Simulation summary

Q: What does HSE06 with spin–orbit coupling give for AgRhSe2 (R-3m)?
A: The undoped Seebeck coefficient (600 K) is -498 μV/K and the undoped Seebeck coefficient (900 K) is -379 μV/K.

Q: What does r²SCAN+rVV10 and r²SCAN give for WMoSe3S (P-6m2) (remark: signs depend on the cell's orientation)?
A: The piezoelectric stress coefficient (e22) is 0.09 C/m².

Task: estimate the r2SCAN result for beta-tellurium(VI) oxide.
Answer: mean linear thermal expansion (100 K) 2.0 ppm/K, mean linear thermal expansion (200 K) 5.6 ppm/K, mean linear thermal expansion (300 K) 7.7 ppm/K, mean linear thermal expansion (400 K) 8.7 ppm/K, mean linear thermal expansion (500 K) 9.4 ppm/K and mean linear thermal expansion (700 K) 10.0 ppm/K

Task: estimate the r²SCAN with spin–orbit coupling result for holes in InPO4·H2O (P-1) (remark: The holes are so heavy that they may hop rather than move in bands, which the calculation assumes).
Answer: Seebeck coefficient at 600 K (doping 1e+18 per cm³) 799 μV/K, Seebeck coefficient at 600 K (doping 1e+19 per cm³) 600 μV/K, Seebeck coefficient at 600 K (doping 1e+20 per cm³) 402 μV/K and Seebeck coefficient at 600 K (doping 1e+21 per cm³) 204 μV/K

Q: What does r²SCAN with spin–orbit coupling give for p-type carriers in La3Cu3Sb4 (I-43d) (remark: The undoped crystal's own electrons and holes change the coefficient by 10 μV/K or more up to 10¹⁹ per cm³ at 600 K and up to 10²⁰ at 900 K, and the second set's often at heavier doping and lower temperature too. Those values, of which some even have their sign reversed, hang on the gap, and on giving electrons and holes the same relaxation time. r2SCAN usually makes a gap too narrow. HSE06 gives these bands a gap of 0.40 eV)?
A: The Seebeck coefficient at 600 K (doping 1e+18 per cm³) is -91 μV/K, the Seebeck coefficient at 600 K (doping 1e+19 per cm³) is 269 μV/K, the Seebeck coefficient at 600 K (doping 1e+20 per cm³) is 243 μV/K and the Seebeck coefficient at 600 K (doping 1e+21 per cm³) is 86 μV/K.

Q: What does HSE06 with spin–orbit coupling give for p-type carriers in HfTiS6 (Pm)?
A: The highest power factor over relaxation time (with a coefficient of at least 100 microvolt per K, 300 K) is 8.5 ×10¹⁰ W/(m K² s).

Q: What does r2SCAN give for Ti2Si (I4/mcm)?
A: The mean phonon frequency (Ti) is 234 cm-1 and the mean phonon frequency (Si) is 340 cm-1.

Q: What does r²SCAN with spin–orbit coupling give for electrons in Sr2ScTaS6 (P21/c) (remark: The undoped crystal's own electrons and holes change the coefficient by 10 μV/K or more up to 10¹⁸ per cm³ at 900 K, and the second set's often at heavier doping and lower temperature too. Those values hang on the gap, and on giving electrons and holes the same relaxation time. r2SCAN usually makes a gap too narrow. HSE06 gives these bands a gap of 1.62 eV)?
A: The highest power factor over relaxation time (300 K) is 20 ×10¹⁰ W/(m K² s), the highest power factor over relaxation time (600 K) is 44 ×10¹⁰ W/(m K² s) and the highest power factor over relaxation time (900 K) is 63 ×10¹⁰ W/(m K² s).

Task: estimate the r²SCAN with spin–orbit coupling result for holes in Sr3Ge2B6O16 (P-1) (remark: The holes are so heavy that they may hop rather than move in bands, which the calculation assumes).
Answer: highest power factor over relaxation time (300 K) 6.2 ×10¹⁰ W/(m K² s), highest power factor over relaxation time (600 K) 7.0 ×10¹⁰ W/(m K² s) and highest power factor over relaxation time (900 K) 6.7 ×10¹⁰ W/(m K² s)

Task: estimate the r²SCAN with spin–orbit coupling result for Ag2HgSnTe2S2 (C2) (remark: The undoped crystal's own electrons and holes change the coefficient by 10 μV/K or more up to 10¹⁸ per cm³ at 300 K, up to 10¹⁹ at 600 K and up to 10²⁰ at 900 K, and the second set's often at heavier doping and lower temperature too. Those values, of which some even have their sign reversed, hang on the gap, and on giving electrons and holes the same relaxation time. r2SCAN usually makes a gap too narrow. HSE06 gives these bands a gap of 0.58 eV).
Answer: undoped Seebeck coefficient (300 K) -223 μV/K, undoped Seebeck coefficient (600 K) -128 μV/K and undoped Seebeck coefficient (900 K) -103 μV/K

Task: estimate the r²SCAN and HSE06 result for BaRhSbO6 (P312).
Answer: elastic constant (C11) 197 GPa, elastic constant (C12) 105 GPa, elastic constant (C13) 53.1 GPa, elastic constant (C33) 104 GPa, elastic constant (C44) 32.5 GPa and elastic constant (C15) 15.6 GPa

Task: estimate the r²SCAN+rVV10 result for MgHgZn2Se4 (I-42m).
Answer: thermal expansion at 300 K (a) 5.6 ppm/K, thermal expansion at 300 K (b) 5.6 ppm/K and thermal expansion at 300 K (c) 5.9 ppm/K